First-principles data

Within r2SCAN meta-GGA, an extra Sn atom in amorphous Ru46W28N26 (relaxed from the largest voids, mean over sites) (remark: a learned potential made the glass) is found to have a Bader charge of Sn at the transition state of the easiest hop of 0.55 e, an atoms-in-molecules (AIM) volume of Sn at the saddle of the easiest diffusion jump of 17.8 Å³, a local moment on the Sn atom at the top of the lowest migration barrier of 0 μB and a closest-atom distance from Sn at the transition state of the lowest-barrier diffusion hop of 2.51 Å.

Sn on Ir's site in IrO2 in P42/mnm was studied in r2SCAN meta-GGA, where its Bader charge on Sn equals 2.61 e, its atomic magnetic moment of tin equals 0 μB, its relaxation volume equals 4.4 Å³ and its closest Sn-O contact equals 2.01 Å.